First-principles data

compound & space group & functional & result & observed \\
\hline
Ni$_2$Ge$_3$O$_8$ & C2/m & r2SCAN+U & enthalpy of formation -1.66 eV per atom & - \\
MnNi$_7$S$_{16}$ & R-3 & r²SCAN & enthalpy of formation -0.46 eV per atom & - \\
olivine-type Ca$_2$SiSe$_4$ (010) & - & r²SCAN & surface formation energy 0.57 J/m^2 & - \\
Zn$_3$Sr$_2$O$_5$ & Immm & r²SCAN & magnetization M 0.00 μB/atom & - \\
NaTaS2 & P63/mmc & r²SCAN & enthalpy of formation -1.37 eV per atom & - \\
Al$_3$Nb$_3$C & Fd-3m & HSE06 & calculated band-gap energy 0.00 eV & - \\
Bi$_2$Pd$_3$Ca & C2/m & r²SCAN & mass density 9.81 g/cm^3; energy relative to competing phases 19 meV/atom; cohesive energy 3.68 eV per atom; Fermi-level density of states 0.41 per eV per atom & - \\
InPd$_2$Pu$_2$ & P4/mbm & r²SCAN & modulus of rigidity (G) 31 GPa; elastic modulus (E) 84 GPa & - \\
Pr5AgSn3 & P63/mcm & r2SCAN+rVV10 & bulk modulus 60 GPa & - \\
CsCu3O2 & P-3m1 & r2SCAN+rVV10 & enthalpy of formation -0.81 eV per atom & - \\
rock-salt SrSe & Fm-3m & HSE06 & calculated smallest direct gap 3.74 eV; calculated band-gap energy (incl. SOC) 2.95 eV; mass density 4.48 g/cm^3; energy relative to competing phases -485 meV/atom & smallest direct gap = 4.47 eV (NaCl structure, 2 K, at X), optical gap = 3.73 eV (NaCl type, 300 K, absorption edge), density = 4.53 g/cm³ (rock-salt, calculated density) \\
GeTe$_3$ (120) & Pmm2 & r2SCAN+rVV10 & surface formation energy 0.30 J/m^2 & - \\
Ti4WC5 & C2/m & r²SCAN & average volume per atom 10.1 Å³ per atom & - \\
SrPdAl & Pbcm & r²SCAN & enthalpy of formation -0.67 eV per atom & - \\
GaNi$_6$Fe$_3$ & P2$_1$/m & r²SCAN & surface energy for the energetically favored orientation and termination 1.76 J/m^2; WF of the most easily formed facet in its most stable termination 4.30 eV & - \\
Al$_4$ZnNi & I4$_1$/amd & r²SCAN & root-mean-square band velocity at E$_F$ 9.59 10⁵ m/s; intraband plasma frequency for a-axis polarisation 6.62 eV; plasma energy along the b direction 6.62 eV; ω$_p$,c 7.03 eV & - \\